Calculated properties

crystal & symmetry & case & theory & remark & result \\
\hline
hydrogen interstitial in an platinum(111)/amorphous HfO2/platinum(111) stack & - & 3.0 Å inside the electrode from interface 1, 9.9×10¹³ per cm² & LAK & one site in one model; run without spin & QTAIM atomic charge of H -0.09 e \\
zinc telluride & - & substitutional H on the Te site & r2SCAN+rVV10 & - & Bader charge on H for defect charge state q = +1 -0.43 e; Bader charge on H for defect charge state q = -1 -0.42 e; Bader charge on H for defect charge state q = -2 -0.40 e \\
ordered Hf0.5Zr0.5O2 & #4 & interstitial H, an ordered alloy & r2SCAN & this charge state isn't settled & Bader charge on H for defect charge state q = -3 -0.57 e \\
zinc(II) selenide & - & interstitial H & r2SCAN & - & Bader charge on H for defect charge state q = +1 -0.10 e; Bader charge on H for defect charge state q = -1 -0.49 e \\
zinc-blende CdS & F-43m & interstitial H & r2SCAN & - & Bader charge on H for defect charge state q = +1 0.02 e; Bader charge on H for defect charge state q = -1 -0.50 e \\
ordered InAs0.25P0.75 & #215 & substitutional H on the P site, an ordered alloy & r2SCAN+rVV10 & - & Bader charge on H for defect charge state q = +2 -0.45 e; Bader charge on H for defect charge state q = 0 -0.45 e \\
trigonal Te & P3121 & H on Te's site & r2SCAN+rVV10 & - & Bader charge on H for defect charge state q = +1 -0.21 e; Bader charge on H for defect charge state q = -1 -0.21 e \\
interstitial H in a stack of orthorhombic Hf0.5Zr0.5O2 between W(001) electrodes with 6.0 more O per nm² & - & in the electrode's outer plane at interface 1, 7.5×10¹³ per cm² & LAK & one site in one model & QTAIM atomic charge of H -0.52 e \\
V_Mo with a neighbouring H adatom in free-standing 1L 2H-MoTe2 & - & - & HSE06 & the same atoms are lower as another defect; such sites, shapes and spins missed their lab check & Bader charge on H (q = -1) -0.25 e; shortest H–Te bond length, charge state -2 1.70 angstrom; height of hydrogen above the surface atomic plane of the 2D layer (charge state -2) 1.31 angstrom; Bader charge on H (q = -2) -0.27 e \\
interstitial H in a stack of monoclinic ZrO2(010) between TiN(001) electrodes & - & 3.6 Å inside the electrode from interface 2, 9.2×10¹³ per cm² & PBEsol & one site in one model & QTAIM atomic charge of H 0.23 e \\
indium(III) phosphide & - & interstitial H & r2SCAN+rVV10 & - & Bader charge on H for defect charge state q = +1 -0.58 e; Bader charge on H for defect charge state q = -1 -0.55 e \\
α-quartz germania & #152 & interstitial H & r2SCAN & this charge state isn't settled & Bader charge on H for defect charge state q = +1 0.66 e; Bader charge on H for defect charge state q = -1 -0.33 e \\
TiN(001)/m-HfO2(010)/TiN(001) stack with an interstitial H & - & 3.1 Å inside the electrode from interface 1, 9.4×10¹³ per cm² & LAK & one site in one model & QTAIM atomic charge of H -0.41 e \\
rutile TiO2 & P42/mnm & H on O's site & r2SCAN & - & Bader charge on H for defect charge state q = +1 -0.60 e \\
YAl3N4 & #8 & substitutional H on the N site, an ordered alloy, on the 2a site with 2 Al + 2 Y neighbours at a mean 1.99 Å & r2SCAN & - & Bader charge on H for defect charge state q = +2 -0.79 e; Bader charge on H for defect charge state q = +1 -0.83 e; Bader charge on H for defect charge state q = 0 -0.82 e \\
boron nitride & #216 & interstitial H & r2SCAN & - & Bader charge on H for defect charge state q = +1 0.30 e; Bader charge on H for defect charge state q = 0 0.20 e; Bader charge on H for defect charge state q = -1 -0.61 e \\